Calculated properties

LDA (VWN) gives a Ga-for-Si substitution (GaSi) (next to 4 C) in Si₂CGe (space group P3m1) (with 25% gallium) a density of electronic states g(E) within roughly 0.4 eV on either side of the Fermi level of 0.140 states/eV per atom.